Calculated properties

formula  system  functional  result
monoclinic gallium oxide  In-Be pair (In_{Ga}–Be_{Ga}), charge state -1, at two Ga sites coordinated by 4 O at 1.84–1.87 Å and 6 O at 1.94–2.07 Å, respectively  DFT-r2SCAN  Bader charge on a single Ga atom at 4.2 Å from the defect centre 2.00 e
bare GaAs(110)  surface Ga atom (bonded to 3 As, and to O of the adsorbate; 0.5 Å below the adsorbate-free surface's top heavy atom) beside intact adsorbed iPrOH, coverage 0.74 per nm²  r2SCAN on r2SCAN+rVV10 geometries  net Bader charge of the gallium atom in the ground state 0.86 e; Bader charge on core-ionised Ga, counting the hole's positive charge 0.83 e